B2GP-PLYP-D3(BJ)//ωB97X-D3(BJ) gives gaseous CH3 (name: methyl radical) an adiabatic ionization energy of 9.78 eV and an adiabatic EA of -0.05 eV.
HSE06+D3(BJ)//r2SCAN+rVV10 gives indium cluster (n = 4) on a monolayer WSe$_2$ support (lowest-energy structure found, unreacted with the surface) (remark: the same calculation in r2SCAN+rVV10 missed its lab check) a per-atom dissociation energy of the supported cluster into isolated adatoms of 0.70 eV, a cohesive energy per atom of the adsorbed cluster, including its bonding to the surface, vs. free atoms (positive = bound) of 1.80 eV and a fragmentation energy into adsorbed clusters of 2 and 2 atoms of 1.53 eV.